Simulation summary

Task: estimate the HSE06 result for Gd on Hf's site in HfZrO4 (P-1) (an ordered alloy) (remark: this charge state isn't settled).
Answer: distance from the Gd atom to its nearest neighbour, O (charge +1) 2.19 Å, displacement of the Gd atom from the lattice site (charge +1) 0.17 Å, distance from the Gd atom to its nearest neighbour, O (charge -1) 2.20 Å and displacement of the Gd atom from the lattice site (charge -1) 0.05 Å